MACE-MPA-0+D3(BJ) (machine-learned potential) predicts that a substitutional Lu impurity at the Hf site (Lu_Hf) (site 3 of 4) in Hf4SSe3Te4 (space group Pm) (1 out of 8) has an energy of substitution of -0.49 eV.

r²SCAN+SOC gives Rb substituting for K (site 2 of 2) in K2LaYO4 (space group P2/m) (1 in 8) an energy of substitution of 0.29 eV.

rVV10 gives a substitutional Te impurity at the Br site (Te_Br) in PtBr2I2 (space group C2/m) (1 out of 10) an energy of substitution of 1.36 eV.

r²SCAN+rVV10 gives a substitutional Mn impurity at the Ni site (Mn_Ni) in ZrNiCuZn (space group F-43m) (1 out of 8) an energy of substitution of 1.01 eV.